Computed values

formula	case	theory	remark	Ir 4f7/2 binding energy (referenced to the Fermi level, calibrated to one measured line) [eV]	Ir 4f7/2 binding energy shift relative to the substrate peak [eV]	Ir 4f7/2 BE shift from the substrate line (initial-state part only) [eV]	ΔBE_final(Ir 4f7/2) vs. substrate peak [eV]
bare (111)-oriented iridium surface	surface Ir atom (bonded to 9 Ir, and to C of the adsorbate; 0.2 Å above the adsorbate-free surface's top heavy atom; one of 2 alike) beside intact adsorbed aniline, areal coverage of 0.98 per square nanometer	r2SCAN ΔSCF on r2SCAN+rVV10 geometries	its lab check passed, but had no case like this	60.41	-0.40	-0.50	0.10